Simulation summary

Compound	Space group	System	Theory	Result
tetragonal AlMnV<sub>4</sub>	P4/mmm	Nb<sub>V</sub> (next to 4 Al, 1 Mn and 9 V), on 1 of 16 sublattice sites	r2SCAN	DOS within ~0.4 eV of E<sub>F</sub> 1.002 states/eV per atom
SrRuIrO6	P312	neutral F interstitial, 27-atom cell, from the pure elements	SevenNet-l3i5 (machine-learned potential)	defect formation enthalpy ΔH<sub>f</sub> -1.06 eV